DFT results

Ti2Pd2Sn (space group R-3m)
functional: r²SCAN
shear modulus: 35.7 GPa
Young's modulus: 99.0 GPa
Poisson ratio: 0.39
density: 8.53 g/cm³
hydrostatic bulk modulus: 146 GPa
universal anisotropy index: 14